PBE predicts that a PtIrGe$_2$(010) slab (No. 26) (18.8 Å thick film) has a γ$_{surf}$ of 1.58 J/m2.